Simulation summary

wurtzite AlN (P63mc), interstitial H next to interstitial N, charge +1, spin 1/2, about C1 symmetry, nucleus: Al with 4 N at 1.84 to 1.88 Å, 1.86 Å from the atom with the most spin; DFT-HSE06 (remark: the isotropic part lacks core polarization); principal ²⁷Al hyperfine coupling of smallest magnitude: -21.4 MHz; principal ²⁷Al hyperfine coupling of second-largest magnitude: -22.6 MHz; ²⁷Al principal hyperfine constant Aii (largest in magnitude): -23.1 MHz
alpha-Al2O3 (R-3c), Si_Al-V_Al associate, charge +1, spin 3/2, about C3 symmetry, nucleus: Al with 6 O at 1.85 to 1.96 Å, 4.0 Å from the atom with the most spin, mean of 3 alike; DFT-HSE06 (remark: the ground state is unsure; the isotropic part lacks core polarization); principal ²⁷Al hyperfine coupling of smallest magnitude: 0.77 MHz; principal ²⁷Al hyperfine coupling of second-largest magnitude: 0.79 MHz; ²⁷Al principal hyperfine constant Aii (largest in magnitude): 2.80 MHz